Computed values

| crystal | system | functional | remark | result |
|---|---|---|---|---|
| conversion of adsorbed Al(C2H5)3Cl and adsorbed TaCl4 into adsorbed Al(C2H5)2Cl and adsorbed Ta(C2H5)Cl4 on Al-terminated Al3Ta(110) | - | harmonic transition-state theory on RPBE//rev-vdW-DF2 | the program warned about an electronic state; the surface itself rearranges | log10 of the forward rate constant in s⁻¹ (200 °C, per site at unit coverages) -10.1; log10 of the forward rate constant in s⁻¹ (300 °C, per site at unit coverages) -6.4; log10 of the forward rate constant in s⁻¹ (400 °C, per site at unit coverages) -3.8 |
| *TaNF2 + *H → *TaNF + *HF step over N-terminated ε-phase TaN(10-11) | - | harmonic transition-state theory on rev-vdW-DF2 | this method missed its lab check on barriers; the saddle is only one stage's, and another may be higher; freeing the products takes more than this barrier; DFT didn't follow the whole path; a reactant or product has no intact minimum | log10 of the forward rate constant in s⁻¹ (200 °C, per site at unit coverages) -19.0; log10 of the forward rate constant in s⁻¹ (300 °C, per site at unit coverages) -13.1; log10 of the forward rate constant in s⁻¹ (400 °C, per site at unit coverages) -8.9 |
| the reaction CH3C(CH)N* → CH3CN* + CH* on W(110) | - | harmonic transition-state theory on optB88-vdW//rev-vdW-DF2 | the same calculation in rev-vdW-DF2 missed its lab check on barriers | log10 of the forward rate constant in s⁻¹ (200 °C) 6.1; log10 of the forward rate constant in s⁻¹ (300 °C) 7.3; log10 of the forward rate constant in s⁻¹ (400 °C) 8.2; log10 of the backward rate constant in s⁻¹ (300 °C, per site at unit coverages) -1.2 |
| dissociation of adsorbed MoOCl3 into MoCl3* and O* on Si-terminated Mo3Si(110) | - | harmonic transition-state theory on optB88-vdW//rev-vdW-DF2 | the same calculation in rev-vdW-DF2 missed its lab check on barriers; the barrier may be too low, as DFT didn't follow the whole path | log10 of the forward rate constant in s⁻¹ (200 °C) 6.7; log10 of the forward rate constant in s⁻¹ (300 °C) 7.9; log10 of the forward rate constant in s⁻¹ (400 °C) 8.7; log10 of the backward rate constant in s⁻¹ (300 °C, per site at unit coverages) 6.0; log10 of the reaction probability per collision from the gas (300 °C) 0.0 |
| the reaction Rh(acac)(cod)* → Rh(acac)* + cod* on Rh(111) precovered with 2.5 CH3 per nm² | 1.57 nm² cell, acac: acetylacetonate, cod: 1,5-cyclooctadiene | harmonic transition-state theory on rev-vdW-DF2 | this method missed its lab check on clean surfaces' barriers; the layer rearranges into a higher form than its reference, and a lower one may exist; the search may have missed a lower arrangement of the layer; DFT didn't follow the whole path; may be too fast, as any rise to the separated fragments isn't counted | log10 of the forward rate constant in s⁻¹ (200 °C) -2.2; log10 of the forward rate constant in s⁻¹ (300 °C) 0.6; log10 of the forward rate constant in s⁻¹ (400 °C) 2.7 |
| cleavage of Rh(CH2CHCH2)3* into Rh(CH2CHCH2)2* and CH2CHCH2* on MnP-type RhSi(011) terminated by Si (axis convention b < a < c) | - | harmonic transition-state theory on rev-vdW-DF2 | this method missed its lab check on barriers; no saddle, and the path may rise further | log10 of the forward rate constant in s⁻¹ (200 °C) 10.0; log10 of the forward rate constant in s⁻¹ (300 °C) 10.5; log10 of the forward rate constant in s⁻¹ (400 °C) 10.9; log10 of the backward rate constant in s⁻¹ (300 °C, per site at unit coverages) -8.7; log10 of the reaction probability per collision from the gas (300 °C) 0.0 |
| conversion of cyclo[CH2CH2CH2CH2CHCH]* to cyclo[CH2CH2CH2CHCHCH]* + H* over Si-terminated t-WSi2(112) (t = tetragonal) | - | harmonic transition-state theory on RPBE//rev-vdW-DF2 | - | log10 of the forward rate constant in s⁻¹ (200 °C) 8.0; log10 of the forward rate constant in s⁻¹ (300 °C) 8.9; log10 of the forward rate constant in s⁻¹ (400 °C) 9.6; log10 of the backward rate constant in s⁻¹ (300 °C, per site at unit coverages) 5.5; log10 of the reaction probability per collision from the gas (300 °C) -6.7 |
| elementary step CH2CC(O)CCHCHC* + O* → CHCC(O)CCHCHC* + OH* on Ir(111) | - | harmonic transition-state theory on optB88-vdW//rev-vdW-DF2 | the same calculation in rev-vdW-DF2 missed its lab check on barriers; close to its periodic image, so may depend on the cell's size; a much lower path may exist | log10 of the forward rate constant in s⁻¹ (200 °C, per site at unit coverages) 0.3; log10 of the forward rate constant in s⁻¹ (300 °C, per site at unit coverages) 2.5; log10 of the forward rate constant in s⁻¹ (400 °C, per site at unit coverages) 4.1; log10 of the backward rate constant in s⁻¹ (300 °C, per site at unit coverages) 3.6 |
| bond-breaking step that turns adsorbed TiH(NH2)Cl into adsorbed Ti(NH2)Cl plus hydrogen adatom on N/Ti-terminated TiN(100) | - | harmonic transition-state theory on RPBE//rev-vdW-DF2 | - | log10 of the forward rate constant in s⁻¹ (200 °C) 0.3; log10 of the forward rate constant in s⁻¹ (300 °C) 2.5; log10 of the forward rate constant in s⁻¹ (400 °C) 4.1; log10 of the backward rate constant in s⁻¹ (300 °C, per site at unit coverages) 9.4 |
| elementary step MoH2* + * → MoH* + H* on Mo(110) | - | harmonic transition-state theory on RPBE//rev-vdW-DF2 | - | log10 of the forward rate constant in s⁻¹ (200 °C) 10.9; log10 of the forward rate constant in s⁻¹ (300 °C) 11.4; log10 of the forward rate constant in s⁻¹ (400 °C) 11.7; log10 of the backward rate constant in s⁻¹ (300 °C, per site at unit coverages) 11.4 |
| reaction Ru(C6H6)(chd)* → Ru(C6H6)* + chd* on Ru(0001) precovered with 7.5 H per nm² | 1.59 nm² cell, chd: 1,3-cyclohexadiene | harmonic transition-state theory on optB88-vdW//rev-vdW-DF2 | the same calculation in rev-vdW-DF2 missed its lab check on clean surfaces' barriers; only an estimate, as no saddle converged; may be too fast, as any rise to the separated fragments isn't counted | log10 of the forward rate constant in s⁻¹ (200 °C) -19.8; log10 of the forward rate constant in s⁻¹ (300 °C) -13.9; log10 of the forward rate constant in s⁻¹ (400 °C) -9.7; log10 of the reaction probability per collision from the gas (300 °C, if the layer doesn't block it) -18.3 |
| the reaction OCH(O)NCHO* → OCHNCHO* + O* on Cu(111) | - | harmonic transition-state theory on RPBE//rev-vdW-DF2 | - | log10 of the forward rate constant in s⁻¹ (200 °C) 9.7; log10 of the forward rate constant in s⁻¹ (300 °C) 10.3; log10 of the forward rate constant in s⁻¹ (400 °C) 10.7; log10 of the backward rate constant in s⁻¹ (300 °C, per site at unit coverages) 3.6 |
| the reaction Al(iPr-amd)(C2H5)2* → Al(iPr-amd)(C2H5)* + C2H5* on Al-terminated θ-CuAl2(001) | iPr-amd: N,N'-diisopropylacetamidinate | harmonic transition-state theory on optB88-vdW//rev-vdW-DF2 | the same calculation in rev-vdW-DF2 missed its lab check on barriers | log10 of the forward rate constant in s⁻¹ (200 °C) 4.5; log10 of the forward rate constant in s⁻¹ (300 °C) 5.9; log10 of the forward rate constant in s⁻¹ (400 °C) 6.9; log10 of the backward rate constant in s⁻¹ (300 °C, per site at unit coverages) -0.6; log10 of the reaction probability per collision from the gas (300 °C) -6.2 |
| the reaction SiHN(CH3)2* → N(CH3)2* + SiH* on Ni/Si-terminated NiSi(111) | - | harmonic transition-state theory on rev-vdW-DF2 | this method missed its lab check on barriers | log10 of the forward rate constant in s⁻¹ (200 °C) 11.6; log10 of the forward rate constant in s⁻¹ (300 °C) 11.9; log10 of the forward rate constant in s⁻¹ (400 °C) 12.1; log10 of the backward rate constant in s⁻¹ (300 °C, per site at unit coverages) 6.7 |
| the reaction Al(C2H5)3* → Al(C2H5)2* + C2H5* on Al/Ni-terminated NiAl(110) precovered with 12.8 Al per nm² | 0.94 nm² cell | harmonic transition-state theory on RPBE//rev-vdW-DF2 | an adsorbed state may be short-lived; no saddle, as the path falls straight to the products; may be too fast, as any rise to the separated fragments isn't counted | log10 of the forward rate constant in s⁻¹ (200 °C) 11.8; log10 of the forward rate constant in s⁻¹ (300 °C) 11.9; log10 of the forward rate constant in s⁻¹ (400 °C) 11.9 |
| the reaction SiO* → O* + Si* on Si-terminated C54-TiSi2(111) | - | harmonic transition-state theory on optB88-vdW//rev-vdW-DF2 | the same calculation in rev-vdW-DF2 missed its lab check on barriers | log10 of the forward rate constant in s⁻¹ (200 °C) 9.0; log10 of the forward rate constant in s⁻¹ (300 °C) 9.7; log10 of the forward rate constant in s⁻¹ (400 °C) 10.2; log10 of the reaction probability per collision from the gas (300 °C) 0.0 |
| reaction Ru(dmbd)(CO)2* → Ru(dmbd)(CO)* + CO* on Ru/Si-terminated CsCl-type RuSi(110) | dmbd: 2,3-dimethylbutadiene | harmonic transition-state theory on r²SCAN+rVV10//rev-vdW-DF2 | the same calculation in rev-vdW-DF2 missed its lab check on barriers | log10 of the forward rate constant in s⁻¹ (200 °C) 11.1; log10 of the forward rate constant in s⁻¹ (300 °C) 11.3; log10 of the forward rate constant in s⁻¹ (400 °C) 11.5; log10 of the backward rate constant in s⁻¹ (300 °C, per site at unit coverages) 5.8 |
| AlH(acac)(ads) → AlH(ads) + acac(ads) on Co(0001) | acac: acetylacetonate | harmonic transition-state theory on r²SCAN+rVV10//rev-vdW-DF2 | the same calculation in rev-vdW-DF2 missed its lab check on barriers | log10 of the forward rate constant in s⁻¹ (200 °C) -4.3; log10 of the forward rate constant in s⁻¹ (300 °C) -1.6; log10 of the forward rate constant in s⁻¹ (400 °C) 0.3; log10 of the backward rate constant in s⁻¹ (300 °C, per site at unit coverages) 9.6 |
| reaction CHCC* → CH* + C2* on Mo/Si-terminated tetragonal MoSi2(110) | - | harmonic transition-state theory on optB88-vdW//rev-vdW-DF2 | the same calculation in rev-vdW-DF2 missed its lab check on barriers; the saddle has no imaginary mode on a rigid slab; a much lower path may exist | log10 of the forward rate constant in s⁻¹ (200 °C) -2.1; log10 of the forward rate constant in s⁻¹ (300 °C) 0.5; log10 of the forward rate constant in s⁻¹ (400 °C) 2.2; log10 of the backward rate constant in s⁻¹ (300 °C, per site at unit coverages) -6.7 |
| Pt(CH2)(CH3)* fragmentation step giving Pt(CH3)* + CH2* on an Pt(111) slab | - | harmonic transition-state theory on r²SCAN+rVV10//rev-vdW-DF2 | the same calculation in rev-vdW-DF2 missed its lab check on barriers | log10 of the forward rate constant in s⁻¹ (200 °C) 5.0; log10 of the forward rate constant in s⁻¹ (300 °C) 6.3; log10 of the forward rate constant in s⁻¹ (400 °C) 7.3; log10 of the backward rate constant in s⁻¹ (300 °C, per site at unit coverages) 9.2 |
| the reaction COH* → OH* + C* on Si-terminated NiSi2(111) | - | harmonic transition-state theory on r²SCAN+rVV10//rev-vdW-DF2 | the same calculation in rev-vdW-DF2 missed its lab check on barriers | log10 of the forward rate constant in s⁻¹ (200 °C) 6.4; log10 of the forward rate constant in s⁻¹ (300 °C) 7.6; log10 of the forward rate constant in s⁻¹ (400 °C) 8.4; log10 of the backward rate constant in s⁻¹ (300 °C, per site at unit coverages) -0.4 |
| Mo(NH2)F6* dissociation to Mo(NH)F6* and H* on the Mo/N termination of β-Mo2N(001) | - | harmonic transition-state theory on r²SCAN+rVV10//rev-vdW-DF2 | the same calculation in rev-vdW-DF2 missed its lab check on barriers; may include the slab's own magnetism | log10 of the forward rate constant in s⁻¹ (200 °C) 0.5; log10 of the forward rate constant in s⁻¹ (300 °C) 2.7; log10 of the forward rate constant in s⁻¹ (400 °C) 4.2; log10 of the backward rate constant in s⁻¹ (300 °C, per site at unit coverages) 4.5 |
| the reaction CoCl2* + SiCl3* → CoCl* + SiCl4* on Co/Si-terminated CoSi(100) | - | harmonic transition-state theory on rev-vdW-DF2 | this method missed its lab check on barriers | log10 of the forward rate constant in s⁻¹ (200 °C, per site at unit coverages) -4.7; log10 of the forward rate constant in s⁻¹ (300 °C, per site at unit coverages) -1.5; log10 of the forward rate constant in s⁻¹ (400 °C, per site at unit coverages) 0.9 |
| dissociation of adsorbed SiBrN(CH3)2 to adsorbed N(CH3)2 and SiBr on Si-terminated TiSi(210) (lattice constants b < c < a) | - | harmonic transition-state theory on RPBE//rev-vdW-DF2 | - | log10 of the forward rate constant in s⁻¹ (200 °C) 5.3; log10 of the forward rate constant in s⁻¹ (300 °C) 6.8; log10 of the forward rate constant in s⁻¹ (400 °C) 7.9; log10 of the backward rate constant in s⁻¹ (300 °C, per site at unit coverages) 10.8 |